Compound	Space group	Theory	Result
Y6VO12	R-3	DFT-r2SCAN	tensile strain at the peak stress 8 %; ideal tensile strength along c 12.2 GPa
WC-type molybdenum phosphide	-	DFT-r2SCAN	tensile strain at the peak stress 36 %; ideal tensile strength along c 51.7 GPa
trigonal HfMnSb2	P-3m1	DFT-r2SCAN	tensile strain at the peak stress 26 %; ideal tensile strength along c 13.52 GPa
theta-tantalum nitride	P-6m2	DFT-r2SCAN	tensile strain at the peak stress 32 %; ideal tensile strength along c 120.8 GPa
Ni3Sn-type LaAl3	P63/mmc	DFT-r2SCAN	tensile strain at the peak stress 14 %; ideal tensile strength along c 11.7 GPa
V6SnSi	Pm-3	DFT-r2SCAN	tensile strain at the peak stress 20 %; ideal tensile strength along a cube axis 23.7 GPa